* monoclinic hafnium(IV) oxide, In-for-Hf substitution, charge +1, spin 1, about C1 symmetry, nucleus: Hf with 7 O at 2.04 to 2.20 Å, 2.14 Å from the atom with the most spin: DFT-HSE06 (remark: a lower, rearranged state exists; the isotropic part lacks core polarization) isotropic ¹⁷⁷Hf hyperfine coupling a -9.38 MHz, axial ¹⁷⁷Hf hyperfine coupling b (A∥ = a + 2b) -0.36 MHz